Task: estimate the r2SCAN+rVV10 result for Ag₂HgSnS₄ in No. 121.
Answer: bulk modulus 61 GPa

Task: estimate the DFT (r2SCAN) result for LuTiTaO₆(111̄) surface in No. 14.
Answer: surface energy 1.30 J/m2

Task: estimate the G0W0@r2SCAN result for Ti4As3 in I-43d (start: r²SCAN).
Answer: lifetime of electrons at 2 eV by G0W0 3.1 fs, inelastic mean free path of electrons at 2 eV by G0W0 0.4 nm, lifetime of holes at 2 eV by G0W0 5.2 fs, inelastic mean free path of holes at 2 eV by G0W0 1.6 nm and inelastic mean free path of electrons at 5 eV by G0W0 0.3 nm

Q: What does DFT (r2SCAN) give for CaLa₂Bi₂HfO₄ in No. 38?
A: The volume is 21.3 Å³/atom.